clean Ta(110) surface, surface Ta atom (bonded to H and 10 Ta; level with the adsorbate-free surface's top heavy atom; one of 2 alike) beside the adsorbed product of the step N2H4 → NHNH2* + H* (N2H4 dissociates at a bond to H), adsorbed at an areal density of 0.81/nm²; r2SCAN ΔSCF on r2SCAN+rVV10 geometries (remark: the product may have lower forms); Ta 4f7/2 BE (vs. E_F, one-point calibration to experiment) 22.01 eV; tantalum 4f7/2 core-electron binding energy shift (ΔCEBE) from the same level in the substrate 0.45 eV; initial-state Ta 4f7/2 chemical shift referenced to the substrate signal 0.56 eV; final-state contribution to the Ta 4f7/2 core-level shift relative to the substrate peak -0.11 eV